Calculated properties

DD-r²SCAN gives a nitrogen-for-oxygen substitution adjacent to a nitrogen-for-oxygen substitution (N<sub>O</sub>–N<sub>O</sub>) in monoclinic HfO<sub>2</sub> (on the O site with 3 Hf neighbours at a mean 2.08 Å and the O site with 3 Hf neighbours at a mean 2.08 Å, net spin 1 μB at charge +1 and 0 μB at charge 0) (remark: it has rearranged away from the named sites; one charge is never the lowest (negative U); the host also self-traps holes; such barriers missed their lab check, and real ones can be far lower) a Marcus capture barrier (hole capture at charge 0) of 0.75 eV.
HSE06 predicts that a vanadium-for-lanthanum substitution in A-La<sub>2</sub>O<sub>3</sub> (net spin 1 μB at charge +1 and 2 μB at charge 0) (remark: the host also self-traps holes; such barriers missed their lab check, and real ones can be far lower) has a Marcus capture barrier (hole capture at charge 0) of 0.46 eV.
HSE06 predicts that sulfur at a substitutional site adjacent to sulfur at a substitutional site (S<sub>Si</sub>–S<sub>Si</sub>) in Si (net spin 1 μB at charge +1 and 0 μB at charge 0) (remark: depends on the cell's size; such barriers missed their lab check, and real ones can be far lower) has a Marcus capture barrier (electron capture at charge +1) of 0.17 eV.
DD-r²SCAN predicts that a germanium-for-silicon substitution adjacent to a boron-for-silicon substitution (Ge<sub>Si</sub>–B<sub>Si</sub>) in low quartz (SiO<sub>2</sub>) (net spin 1 μB at charge 0 and 0 μB at charge -1) (remark: the carrier changes its orbital on the way; one vibration describes it poorly; such barriers missed their lab check, and real ones can be far lower) has a Marcus capture barrier (hole capture at charge -1) of 0.32 eV.
HSE06 predicts that a zinc-site vacancy adjacent to a gallium-for-zinc substitution (V<sub>Zn</sub>–Ga<sub>Zn</sub>) in ZnO (net spin 2 μB at charge +1 and 1 μB at charge 0) (remark: the carrier changes its orbital on the way; such barriers missed their lab check, and real ones can be far lower) has a Marcus capture barrier (electron capture at charge +1) of 0.78 eV, a classical capture barrier from the configuration-coordinate curves (hole capture at charge 0) of 0.01 eV and a Marcus capture barrier (hole capture at charge 0) of 0.02 eV.
DD-r²SCAN gives an oxygen-site vacancy adjacent to a nitrogen-for-oxygen substitution (V<sub>O</sub>–N<sub>O</sub>) in sapphire (Al<sub>2</sub>O<sub>3</sub>) (net spin 0 μB at charge +3 and 1 μB at charge +2, in a metastable form at charge +2) (remark: it has rearranged away from the named sites; a lower electronic state was found; other motions may carry the capture; the carrier moves to other atoms on the way, and a lower barrier may exist; one vibration describes it poorly; such barriers missed their lab check, and real ones can be far lower) a Marcus capture barrier (electron capture at charge +3) of 0.95 eV.
DD-r²SCAN predicts that Sn on Ga's site next to a vacancy of Ga in InGaZnO4 in P2/m (with its cations ordered, net spin 1 μB at charge +1 and 2 μB at charge 0, in a metastable form at charge +1) (remark: may be a broken-symmetry spin state; one charge is never the lowest (negative U); the spin is unsure; such barriers missed their lab check, and real ones can be far lower) has a Marcus capture barrier (hole capture at charge 0) of 0.01 eV.
DD-r²SCAN predicts that a copper-for-yttrium substitution (Cu<sub>Y</sub>) in cubic Y<sub>2</sub>O<sub>3</sub> (on the Y site with 6 O neighbours at a mean 2.28 Å, net spin 1 μB at charge +1 and 2 μB at charge 0, in a metastable form at charge +1) (remark: may be a broken-symmetry spin state; the carrier changes its orbital on the way; the host also self-traps holes; such barriers missed their lab check, and real ones can be far lower) has a Marcus capture barrier (hole capture at charge 0) of 0.00 eV.
HISS predicts that a nitrogen-for-oxygen substitution (N<sub>O</sub>) in hafnon (HfSiO<sub>4</sub>) (net spin 2 μB at charge +3 and 1 μB at charge +2, in a metastable form at charge +2) (remark: one charge is never the lowest (negative U); the same atoms are lower as another defect; the spin is unsure; such barriers missed their lab check, and real ones can be far lower) has a Marcus capture barrier (electron capture at charge +3) of 2.03 eV, a classical capture barrier from the configuration-coordinate curves (hole capture at charge +2) of 0.03 eV and a Marcus capture barrier (hole capture at charge +2) of 0.01 eV.
DD-r²SCAN predicts that an interstitial hydrogen atom adjacent to a nitrogen-for-oxygen substitution (H<sub>i</sub>–N<sub>O</sub>) in monoclinic Ga<sub>2</sub>O<sub>3</sub> (on the O site with 3 Ga neighbours at a mean 1.87 Å, net spin 0 μB at charge +2 and 1 μB at charge +1, in a metastable form at charge +1) (remark: a lower electronic state was found; one charge is never the lowest (negative U); the pair isn't bound at some charges; the host also self-traps holes; from an extrapolated curve; such barriers missed their lab check, and real ones can be far lower) has a Marcus capture barrier (hole capture at charge +1) of 0.20 eV.
HSE06 predicts that an interstitial hydrogen atom adjacent to a magnesium-for-silicon substitution (H<sub>i</sub>–Mg<sub>Si</sub>) in 4H-SiC in P6<sub>3</sub>mc (on the quasi-cubic site of Si, net spin 1 μB at charge 0 and 0 μB at charge -1) (remark: such barriers missed their lab check, and real ones can be far lower) has a Marcus capture barrier (hole capture at charge -1) of 0.08 eV.
DD-r²SCAN predicts that a scandium-for-gallium substitution adjacent to a beryllium-for-gallium substitution (Sc<sub>Ga</sub>–Be<sub>Ga</sub>) in GaN (net spin 1 μB at charge 0 and 0 μB at charge -1) (remark: from an extrapolated curve; such barriers missed their lab check, and real ones can be far lower) has a Marcus capture barrier (electron capture at charge 0) of 0.69 eV, a classical capture barrier from the configuration-coordinate curves (hole capture at charge -1) of 0.03 eV and a Marcus capture barrier (hole capture at charge -1) of 0.02 eV.
HSE06 gives an interstitial rhodium atom (Rh<sub>i</sub>) in GaAs (net spin 2 μB at charge +1 and 1 μB at charge 0) (remark: such barriers missed their lab check, and real ones can be far lower) a Marcus capture barrier (hole capture at charge 0) of 0.46 eV.
r2SCAN gives a germanium divacancy (V<sub>Ge</sub>–V<sub>Ge</sub>) in zinc-blende Si<sub>0.5</sub>Ge<sub>0.5</sub> in F-43m (an ordered alloy, net spin 0 μB at charge 0 and 1 μB at charge -1) (remark: the same atoms are lower as another defect; the spin is unsure; may be a broken-symmetry spin state; such barriers missed their lab check, and real ones can be far lower) a Marcus capture barrier (hole capture at charge -1) of 0.02 eV.
HSE06 predicts that an osmium-for-titanium substitution (Os<sub>Ti</sub>) in rutile (TiO<sub>2</sub>) (net spin 2 μB at charge 0 and 1 μB at charge -1) (remark: the carrier changes its orbital on the way; depends on the cell's size; such barriers missed their lab check, and real ones can be far lower) has a Marcus capture barrier (electron capture at charge 0) of 0.00 eV.
HSE06 predicts that an arsenic-for-indium substitution (As<sub>In</sub>) in InP (net spin 0 μB at charge +2 and 1 μB at charge +1) (remark: such barriers missed their lab check, and real ones can be far lower) has a Marcus capture barrier (electron capture at charge +2) of 0.19 eV, a classical capture barrier from the configuration-coordinate curves (hole capture at charge +1) of 0.16 eV and a Marcus capture barrier (hole capture at charge +1) of 0.13 eV.
r2SCAN gives a tellurium-for-oxygen substitution (Te<sub>O</sub>) in c-In<sub>2</sub>O<sub>3</sub> (net spin 1 μB at charge +3 and 0 μB at charge +2, in a metastable form at charge +3) (remark: it has rearranged away from the named sites; one charge is never the lowest (negative U); the host also self-traps holes; from an extrapolated curve; such barriers missed their lab check, and real ones can be far lower) a Marcus capture barrier (hole capture at charge +2) of 0.12 eV.
HSE06 predicts that a titanium-for-aluminum substitution (Ti<sub>Al</sub>) in AlN (net spin 0 μB at charge +1 and 1 μB at charge 0) (remark: such barriers missed their lab check, and real ones can be far lower) has a Marcus capture barrier (electron capture at charge +1) of 0.40 eV, a classical capture barrier from the configuration-coordinate curves (hole capture at charge 0) of 2.37 eV and a Marcus capture barrier (hole capture at charge 0) of 2.09 eV.
DD-r²SCAN predicts that a selenium-for-oxygen substitution (Se<sub>O</sub>) in monoclinic ZrO<sub>2</sub> in P2<sub>1</sub>/c (on the O site with 3 Zr neighbours at a mean 2.09 Å, net spin 0 μB at charge +2 and 1 μB at charge +1, in a metastable form at charge +2) (remark: it has rearranged away from the named sites; one charge is never the lowest (negative U); such barriers missed their lab check, and real ones can be far lower) has a Marcus capture barrier (electron capture at charge +2) of 0.13 eV.
DD-r²SCAN gives an interstitial hydrogen atom adjacent to a carbon-for-oxygen substitution (H<sub>i</sub>–C<sub>O</sub>) in ordered Hf<sub>0.5</sub>Zr<sub>0.5</sub>O<sub>2</sub> in Pc (on the O site with 2 Hf + 2 Zr neighbours at a mean 2.19 Å, net spin 1 μB at charge 0 and 0 μB at charge -1, in a metastable form at charge 0) (remark: one charge is never the lowest (negative U); the host also self-traps holes; such barriers missed their lab check, and real ones can be far lower) a Marcus capture barrier (hole capture at charge -1) of 0.77 eV.
r2SCAN predicts that C on O's site in MgO in Fm-3m (net spin 1 μB at charge +3 and 2 μB at charge +2, in a metastable form at charge +2) (remark: it has rearranged away from the named sites; one charge is never the lowest (negative U); a lower electronic state was found; such barriers missed their lab check, and real ones can be far lower) has a Marcus capture barrier (electron capture at charge +3) of 0.18 eV, a classical capture barrier from the configuration-coordinate curves (hole capture at charge +2) of 0.62 eV and a Marcus capture barrier (hole capture at charge +2) of 0.48 eV.
HSE06 gives a cobalt-for-boron substitution (Co<sub>B</sub>) in c-BN (net spin 2 μB at charge 0 and 3 μB at charge -1) (remark: such barriers missed their lab check, and real ones can be far lower) a Marcus capture barrier (hole capture at charge -1) of 1.21 eV.
r2SCAN predicts that Pd on Ga's site in zinc-blende GaP in F-43m (net spin 2 μB at charge +1 and 3 μB at charge 0) (remark: the spin is unsure; such barriers missed their lab check, and real ones can be far lower) has a Marcus capture barrier (hole capture at charge 0) of 0.00 eV.